{"formula": "zincblende SiGe", "sg": "F-43m", "case": "platinum incorporated on the silicon sublattice, an ordered alloy, charge +1, spin 1/2, about C3v symmetry, nucleus: Si with 4 Ge at 2.40 Å, 7.92 Å from the atom with the most spin, mean of 3 alike", "xc": "DFT-HSE06", "remark": "sensitive to the k-mesh; rough, as it's sensitive to the k-mesh; the isotropic part lacks core polarization", "smallest-magnitude principal value of the ²⁹Si hyperfine tensor [MHz]": -2.12, "²⁹Si A-tensor principal component of second-largest magnitude [MHz]": -2.24, "largest-magnitude principal component of A(²⁹Si) [MHz]": -5.89}
{"formula": "beta-silicon nitride", "case": "complex of titanium incorporated on the silicon sublattice and aluminum incorporated on the silicon sublattice, charge 0, spin 1/2, about C1 symmetry, nucleus: Si with 4 N at 1.72 to 1.77 Å, 1.77 Å from the atom with the most spin, the higher in isotropic coupling's size of 2 such", "xc": "DFT-HSE06", "remark": "the isotropic part lacks core polarization", "smallest-magnitude principal value of the ²⁹Si hyperfine tensor [MHz]": 25.0, "²⁹Si A-tensor principal component of second-largest magnitude [MHz]": 25.3, "largest-magnitude principal component of A(²⁹Si) [MHz]": 25.6}
{"formula": "diamond cubic silicon", "sg": "Fd-3m", "case": "complex of a sodium interstitial and zinc on a lattice site, charge 0, spin 1/2, about Cs symmetry, nucleus: Si with 4 Si at 2.33 to 2.35 Å, 3.86 Å from the atom with the most spin", "xc": "DFT-HSE06", "remark": "probably depends on the cell's size; the isotropic part lacks core polarization", "smallest-magnitude principal value of the ²⁹Si hyperfine tensor [MHz]": -2.14, "²⁹Si A-tensor principal component of second-largest magnitude [MHz]": -2.50, "largest-magnitude principal component of A(²⁹Si) [MHz]": -14.8}
{"formula": "4H-SiC", "sg": "P63mc", "case": "Pd on Si's site, 4H polytype, charge -2, spin 1, on the hexagonal site of Si, about C3v symmetry, nucleus: Si with 4 C at 1.81 to 1.91 Å, 3.1 Å from the atom with the most spin, mean of 3 alike", "xc": "DFT-HSE06", "remark": "the ground state is unsure; the isotropic part lacks core polarization", "smallest-magnitude principal value of the ²⁹Si hyperfine tensor [MHz]": 5.34, "²⁹Si A-tensor principal component of second-largest magnitude [MHz]": 6.27, "largest-magnitude principal component of A(²⁹Si) [MHz]": 6.85}
{"formula": "ferroelectric orthorhombic hafnium dioxide", "case": "complex of silicon incorporated on the hafnium sublattice and nitrogen incorporated on the oxygen sublattice, charge 0, spin 1/2, on the O site with 3 Hf at a mean 2.10 Å, about C1 symmetry, nucleus: Si with 4 O at 1.69 to 1.97 Å and 1 N at 1.83 Å, part of the defect, 1.83 Å from the atom with the most spin", "xc": "DFT-HSE06", "remark": "this charge is never the stable one; the electron may be partly the host's own; the isotropic part lacks core polarization", "smallest-magnitude principal value of the ²⁹Si hyperfine tensor [MHz]": 39.8, "²⁹Si A-tensor principal component of second-largest magnitude [MHz]": 41.3, "largest-magnitude principal component of A(²⁹Si) [MHz]": 43.0}